## EuUO4 [R-3m]
HSE06 results
calculated minimum direct energy gap: 0.76 eV

## C4H4CuN4O6 [Pmna]
HSE06 results
calculated minimum direct energy gap: 3.81 eV

## C14H9CuN6S [Ama2]
HSE06 results
calculated minimum direct energy gap: 1.40 eV
calculated band gap in the presence of spin-orbit coupling: 1.40 eV

## Na3Sc2Se6Tm [C2/m]
HSE06 results
remark: 4f levels left out
calculated minimum direct energy gap: 2.99 eV

## Tl2AgCuS2 [Ibam]
r2SCAN+rVV10 results
calculated minimum direct energy gap: 0.65 eV
calculated band gap in the presence of spin-orbit coupling: 0.36 eV

## I6InNa2Pu [R3]
HSE06 results
calculated minimum direct energy gap: 2.11 eV

## AgCaLaS3 [Pnma]
HSE06 results
calculated minimum direct energy gap: 2.67 eV
calculated band gap in the presence of spin-orbit coupling: 2.63 eV

## BaO8PbS2 [Pmc2_1]
HSE06 results
calculated minimum direct energy gap: 6.17 eV
calculated band gap in the presence of spin-orbit coupling: 5.35 eV
calculated direct gap Eg,dir with spin-orbit coupling included: 5.44 eV

## Bi2CuPdO6 [P21/c]
HSE06 results
calculated minimum direct energy gap: 1.91 eV
calculated band gap in the presence of spin-orbit coupling: 1.78 eV

## C9H13Cl3N2O [P-1]
HSE06 results
calculated minimum direct energy gap: 4.22 eV
calculated band gap in the presence of spin-orbit coupling: 4.20 eV

## Cl5CuMgRb2 [Cmc2_1]
r2SCAN+rVV10 results
calculated minimum direct energy gap: 2.51 eV

## F6MgRbRh [Imma]
HSE06 results
calculated minimum direct energy gap: 3.80 eV
calculated band gap in the presence of spin-orbit coupling: 3.70 eV

## C8H6O5Zn [Pca2_1]
HSE06 results
calculated minimum direct energy gap: 4.66 eV
calculated band gap in the presence of spin-orbit coupling: 4.66 eV

## F4H2Pb [Fddd]
r2SCAN results
calculated minimum direct energy gap: 5.97 eV
calculated band gap in the presence of spin-orbit coupling: 5.19 eV

## ordered Hf0.75Zr0.25O2 [P-1]
GW (G0W0@r2SCAN) results
calculated minimum direct energy gap: 6.04 eV
spectral weight of the quasiparticle peak at the VBM: 0.77
quasiparticle renormalization factor Z at the CBM: 0.82
calculated band gap in the presence of spin-orbit coupling: 5.97 eV
calculated direct gap Eg,dir with spin-orbit coupling included: 6.04 eV

## Na2NiO4Pb [P2/m]
r2SCAN+U results
calculated minimum direct energy gap: 1.31 eV
calculated band gap in the presence of spin-orbit coupling: 1.31 eV